Simulation summary

Compound, Case, Functional, Remark, ¹⁷O C_Q [MHz]
a-InGaZnO4 at a low density of 4.75 g/cm³, "O atom (bonded to 1 In, 1 Ga and 1 Zn at 1.80 to 2.13 Å), no defects, quench #7", r2SCAN with semicore states, such values missed their lab check; a learned potential made the glass, -4.93